1. CdZnSc$_{4}$O$_{8}$ (F-43m), [110], [001] shear strain component = +3%: DFT (r2SCAN) conduction-band effective mass 0.41 m_0
2. CrMoN$_{2}$ (P-3m1), 4 GPa: optB86b-vdW (remark: doubtful) density of electronic states g(E) within roughly 0.2 eV on either side of the Fermi level 0.673 states/eV per atom, ⟨v$_{F}$⟩ 4.393 10⁵ m/s